Calculated properties

We ran r2SCAN+DMFT at 600 K, paramagnetic on orthorhombic holmium nickel oxide (space group #62) (remark: 4f moments left out; 4f levels left out) and found that its DMFT instantaneous local magnetic moment is 1.36 μ_B, its long-lived local magnetic moment (DMFT) is 0.63 μ_B and its band gap of the paramagnetic state from DMFT is 0.0 eV.

Measurements on FeNbO4 (P2/c) find an optical gap of 2.04 eV (monoclinic, powder, diffuse reflectance). When monoclinic ferric niobate (space group #13) is calculated with PBEsol+DMFT at 600 K, paramagnetic, the DMFT instantaneous local magnetic moment is 4.715 μ_B, the long-lived local magnetic moment (DMFT) is 4.68 μ_B and the band gap of the paramagnetic state from DMFT is 2.9 eV.

When orthorhombic CuBaTe₂O₇ (space group #40) is calculated with r2SCAN+DMFT at 600 K, paramagnetic, the DMFT instantaneous local magnetic moment is 0.936 μ_B and the long-lived local magnetic moment (DMFT) is 0.85 μ_B.

When cubic iron mononitride (space group #216) is calculated with PBEsol+DMFT at 600 K, paramagnetic, the DMFT instantaneous local magnetic moment is 4.231 μ_B, the long-lived local magnetic moment (DMFT) is 4.15 μ_B and the band gap of the paramagnetic state from DMFT is 0.7 eV.

We ran PBEsol+DMFT at 600 K, paramagnetic on rhombohedral IrBiBa₂O₆ (space group #148) and found that its DMFT instantaneous local magnetic moment is 1.941 μ_B, its long-lived local magnetic moment (DMFT) is 1.50 μ_B and its band gap of the paramagnetic state from DMFT is 0.0 eV.

We ran r2SCAN+DMFT at 600 K with no 4f levels on tetravalent Ce on monoclinic CrCeN₂ (space group #14) and found that its DMFT instantaneous local magnetic moment is 2.594 μ_B and its long-lived local magnetic moment (DMFT) is 1.99 μ_B.

When cubic BiCoTi (space group #216) is calculated with r2SCAN+DMFT at 600 K with a fixed double counting, paramagnetic, the DMFT instantaneous local magnetic moment is 1.575 μ_B.

When Ruddlesden-Popper Mn₂Sr₃O₇ is calculated with r2SCAN+DMFT at 600 K, paramagnetic, the DMFT instantaneous local magnetic moment is 3.09 μ_B, the long-lived local magnetic moment (DMFT) is 2.89 μ_B and the band gap of the paramagnetic state from DMFT is 2.0 eV.

As measured, TaN (ε, hexagonal, P-62m) has a band gap of 0 eV (a metal, no gap). We ran PBEsol+DMFT at 600 K, paramagnetic on theta-tantalum(III) nitride and found that its DMFT instantaneous local magnetic moment is 1.535 μ_B, its long-lived local magnetic moment (DMFT) is 0.04 μ_B and its band gap of the paramagnetic state from DMFT is 0.0 eV.

We ran r2SCAN+DMFT at 600 K, paramagnetic on tetragonal Mo₄Sr₄O₁₁ (space group #123) and found that its DMFT instantaneous local magnetic moment is 2.058 μ_B, its long-lived local magnetic moment (DMFT) is 1.18 μ_B and its band gap of the paramagnetic state from DMFT is 0.0 eV.

We ran r2SCAN+DMFT at 600 K, paramagnetic on monoclinic IrGaSr₂O₆ (space group #12) and found that its DMFT instantaneous local magnetic moment is 1.852 μ_B, its long-lived local magnetic moment (DMFT) is 1.38 μ_B and its band gap of the paramagnetic state from DMFT is 0.0 eV.

We ran PBEsol+DMFT at 600 K, paramagnetic on Ti4VN4 (space group I4/m) and found that its DMFT instantaneous local magnetic moment is 2.052 μ_B, its long-lived local magnetic moment (DMFT) is 0.87 μ_B and its band gap of the paramagnetic state from DMFT is 0.0 eV.